DFT results

Q: What does ωB97X-D3(BJ) give for gaseous GaBr3(C2H4)⁻ (doublet, anion of: tribromo(ethylene)gallium)?
A: The Ga-Br distance (center to ligand) is 2.365 Å, the shortest Ga-C distance (center to ligand) is 2.011 Å, the longest Ga-C distance (center to ligand) is 2.863 Å, the Br-Ga-Br angle is 108 degrees, the smallest Br-Ga-C2H4 angle is 102 degrees and the largest Br-Ga-C2H4 angle is 127 degrees.

Q: What does ωB97X-D3(BJ) give for gaseous GaBr3(PMe3)⁻ (doublet, anion of: tribromo(trimethylphosphine)gallium)?
A: The Ga-Br distance (center to ligand) is 2.556 Å, the Ga-P distance is 2.447 Å, the smallest Br-Ga-Br angle is 119 degrees, the largest Br-Ga-Br angle is 120 degrees, the smallest Br-Ga-P angle is 85 degrees and the largest Br-Ga-P angle is 86 degrees.